Computed values

Crystal  Case  Functional  Calculated band gap (at the transition state) [eV]
wurtzite GaN doped with 25% Sc on the cation sites  (0001) film, -1% biaxial strain, one Ga36Sc12N48 SQS, lowest-barrier unconstrained switching path found, 48 f.u.  HSE06 on r²SCAN+rVV10 geometries  3.5